Simulation summary

Si-terminated Mo₅Si₃(110) with an adlayer of CH, 1.01 nm² cell by rev-vdW-DF2 -> work function at a coverage of 1.0 per nm² 4.83 eV, layer-averaged Bader charge of the adsorbates at a surface density of 1.0 nm⁻² -1.18 e, work function at a coverage of 4.0 per nm² 4.45 eV, layer-averaged Bader charge of the adsorbates at a surface density of 4.0 nm⁻² -1.41 e, work function at a coverage of 6.0 per nm² 4.28 eV, layer-averaged Bader charge of the adsorbates at a surface density of 6.0 nm⁻² -1.41 e
CCHCHCHCCHC/Ir(111) adsorption system by optB88-vdW//rev-vdW-DF2 (remark: the same calculation in rev-vdW-DF2 missed its lab check) -> formation energy referenced to gas-phase CH₄ and H₂ 6.83 eV
antipolar orthorhombic (Pbca) ZrO2 with Y on 6.25% of the cation sites and compensating vacancies on 1.56% of the O sites, clamped to the polar phase's (001) plane at +1% biaxial strain, in its own lowest orientation, one quasi-random Zr30Y2O63 cell by HSE06 on r2SCAN+rVV10 geometries (remark: not checked against measurements) -> E_HOMO − E_HOMO(polar Pca2_1 film), anion-aligned -0.11 eV, ΔE_C relative to the polar Pca21 film (aligned at the anions) 0.02 eV
polar orthorhombic (Pca21) ZrO2 with Y on 6.25% of the cation sites and Ta on 6.25% of the cation sites, stress-free, one quasi-random Zr28Y2Ta2O64 cell, uniform polarization reversal with the polar and spacer layers swapping roles by r2SCAN+rVV10 (remark: this method missed its lab check; another path to the same state is lower; real films switch at far lower fields) -> E_c (intrinsic, max. path slope, forward) 13.3 MV/cm, E_c (intrinsic, max. path slope, backward) 14.4 MV/cm
beta-trisilicon tetranitride (space group P6₃/m, no. 176), substitutional La on the Si site, charge -1, La relaxed off the site, like an interstitial beside a vacancy, no free-carrier scattering, 1e20 defects/cm³, averaged over directions by r2SCAN + T-matrix and Boltzmann transport (remark: this method missed its lab check on dopants that give free carriers; the defect's scattering is probably a little low; this method makes the pure crystal's conductivity far too high) -> κ_L (300 K, defect IFC perturbation only) 74.3 W/(m·K)
polar orthorhombic (Pca21) Hf₀.₅Zr₀.₅O₂ with Ce on 12.5% of the cation sites, stress-free, one quasi-random Hf14Zr14Ce4O64 cell by LDA (remark: not checked against measurements) -> average high-frequency dielectric constant ε_∞ 5.66
aqueous complexation of [Hf(OH)₂(H₂O)₆]²⁺ by C₆H₈O₇ yielding [Hf(C₆H₆O₇)(H₂O)₅]²⁺ + 3 H₂O, ligand, in any protonation state: citrate by r2SCAN-D4/SMD//B3LYP-D4 with no outer waters (remark: not checked against measurements, and ωB97M-V/SMD's mean absolute error on binding constants is 8.1 log units) -> logarithm of the equilibrium constant (log_10 K) at 25 °C 9.8
Si–Si scission by aqueous N(CH₃)₄⁺/OH⁻ in Si(SiH₃)F₂-SiH₃ (Si cluster model), 3 further explicit waters, etchant at 1 mol/L, its parts already together, associative path by ωB97M-V/C-PCM//B3LYP-D4 (remark: this method missed its lab check; the change with temperature is unreliable) -> log10 of the Eyring rate constant per bond (s⁻¹) at 80 °C and 1 M preassociated etchant 6.5
gaseous Co(CO)4, name: tetracarbonylcobalt by ωB97M-V//ωB97X-D3(BJ) (remark: far from the other functionals; a ground state's spin is unsure) -> IE_ad 7.02 eV
rutile SnO2 (space group P42/mnm), C migration by the interstitial mechanism, path: the lowest for long-range travel along one line, charge +4 by HSE06 (remark: not checked against measurements) -> activation barrier for hopping 0.86 eV
Rh_6 cluster on the clean RuO₂(110) surface, lowest form found, unreacted with the surface by RPBE (remark: the same calculation in r2SCAN+rVV10 missed its lab check; the slab's magnetism may be an artefact) -> −E_form per atom of the adsorbed cluster, relative to isolated adatoms (positive = stable) 1.13 eV, binding energy of one atom to the rest of the adsorbed cluster, relative to an isolated adatom (positive if bound) 0.58 eV, E/atom above the bulk metal 1.33 eV, cluster binding energy per atom with respect to atoms in vacuum (> 0 if bound) 3.65 eV, energy to split into supported clusters of 4 and 2 atoms 1.70 eV, energy to split into supported clusters of 3 and 3 atoms 2.02 eV
amorphous HfO2 with 6.7 OH per nm², diethyl disulfide adsorbed, 1.19 nm² cell by transition-state theory on rev-vdW-DF2//r2SCAN+rVV10 (remark: not checked against measurements; one patch of a glass that a learned potential made) -> Arrhenius desorption activation energy of the intact molecule at 250 °C 0.97 eV, log10 of the rate constant for non-dissociative desorption in s⁻¹ at 150 °C 5.7, log10 of the rate constant for non-dissociative desorption in s⁻¹ at 250 °C 7.9, log10 of the rate constant for non-dissociative desorption in s⁻¹ at 350 °C 9.4, log10 of the rate constant for non-dissociative desorption in s⁻¹ at 450 °C 10.5
single interstitial Al atom in a-Ga₂O₃, Fermi level at mid-gap by r²SCAN (remark: not checked against measurements; a learned potential made the glass) -> energetically favored charge state 3 e
the gas-phase dissociative ionization e⁻ + ReO2F3 → ReO2F2⁺ + F + 2 e⁻ by B2GP-PLYP-D3(BJ)//ωB97X-D3(BJ) (remark: not checked against measurements) -> thermochemical reaction threshold ΔE(0 K) 13.29 eV
neutral Si atom interacting with a neutral Ga atom in vacuum, lowest electronic state found, relative to the separate atoms by scalar-relativistic CCSD(T) (remark: not checked against measurements) -> pair potential V(r) at r = 0.5 Å 854.0 eV, pair potential V(r) at r = 0.7 Å 284.0 eV, pair potential V(r) at r = 0.8 Å 165.7 eV, pair potential V(r) at r = 0.9 Å 101.3 eV, pair potential V(r) at r = 1 Å 64.86 eV, pair potential V(r) at r = 1.1 Å 42.66 eV
amorphous SiO₂ with 4.1 OH per 100 Å² of surface, reaction [C4H10O3P]* + Mo(cht)(CO)3 → [C4H10O3P]Mo(cht)(CO)2* + CO (Mo(cht)(CO)3 = tricarbonyl(cycloheptatriene)molybdenum) at a full inhibitor layer of butylphosphonic acid (bound by BuPO3H2 + OH* → PC4H10O3* + H2O; 3.4 per nm²), 1.45 nm² cell by optB88-vdW//r2SCAN+rVV10 (remark: not checked against measurements; a spectator ligand has slipped on or left its metal; an unconfirmed saddle; one patch of a glass that a learned potential made; the slab has a lower form) -> transition-state energy relative to the separated reactants 0.74 eV, activation barrier relative to the adsorbed state 1.71 eV